Calculated properties

PBEsol run on In₇P₆Sb in Cm, indium-site lead (site 5 of 7), site fraction 1/21 (remark: doubtful) finished: cell spin magnetic moment = 0.243 μB, largest single-site spin moment (m_max) = 0.037 μB